α-GaN, Mn(Ga)–Li(Ga), charge +1, spin 1/2, about Cs symmetry, nucleus: Ga with 4 N at 1.93 to 2.02 Å, 3.2 Å from the atom with the most spin, mean of 2 alike by PBEsol on HSE06 geometries (remark: the ground state is unsure; may not be the lowest state of this charge; may be spin-contaminated) -> e²qQ/h for ⁶⁹Ga 20.5 MHz, Voronoi atomic spin population ρ 0.010 electrons
monoclinic Ga₂O₃, Li(Ga)–Cl(O), charge 0, spin 1/2, on the Ga site with 4 O at a mean 1.84 Å and the O site with 3 Ga at a mean 1.91 Å, about C1 symmetry, nucleus: Ga with 6 O at 1.92 to 2.08 Å, 2.0 Å from the atom with the most spin by DD-PBE0 on HSE06 geometries -> e²qQ/h for ⁶⁹Ga 9.26 MHz, Voronoi atomic spin population ρ -0.006 electrons